DFT results

* Ag5MnCl12 [C2/m]: r²SCAN+rVV10 mean atomic volume 23.1 Å³ per atom
* ZnMn3 [P4/mmm, tetragonal]: DFT (r2SCAN) mean atomic volume 14.5 Å³ per atom
* Ga4Ag [Imma, orthorhombic]: DFT (r2SCAN) mean atomic volume 17.7 Å³ per atom
* Al6Ni5Fe [Cmmm, orthorhombic]: DFT (r2SCAN) mean atomic volume 11.8 Å³ per atom
* Ti2VNi2Al5 [P4/mbm]: DFT (r2SCAN) mean atomic volume 14.4 Å³ per atom
* Ru2FeV [Fm-3m, cubic]: DFT (r2SCAN) mean atomic volume 13.3 Å³ per atom
* La3Sc2Se7 [C2/m]: r²SCAN+rVV10 mean atomic volume 26.2 Å³ per atom
* ReAg2RbBr8 [P-1, triclinic]: r²SCAN+rVV10 mean atomic volume 29.1 Å³ per atom
* Ni4Sr3Sb4 [I-43m, cubic]: DFT (r2SCAN) mean atomic volume 22.7 Å³ per atom
* AuTl2RbO2 [Pnnm, orthorhombic]: r²SCAN+rVV10 mean atomic volume 23.7 Å³ per atom
* RbCs4Cl5 [Immm, orthorhombic]: r²SCAN+rVV10 mean atomic volume 40.2 Å³ per atom
* SnLaCsBr6 [P312, trigonal]: r²SCAN+rVV10 mean atomic volume 42.2 Å³ per atom
* PdTeI2 [P-1, triclinic]: r²SCAN+rVV10 mean atomic volume 31.3 Å³ per atom
* SnAlSr2 [P21/m, monoclinic]: DFT (r2SCAN) mean atomic volume 34.1 Å³ per atom
* C10H12Br4O [P21, monoclinic]: r²SCAN+rVV10 mean atomic volume 11.6 Å³ per atom
* K3Ac2PuSe6 [C2/m]: r²SCAN+rVV10 mean atomic volume 32.7 Å³ per atom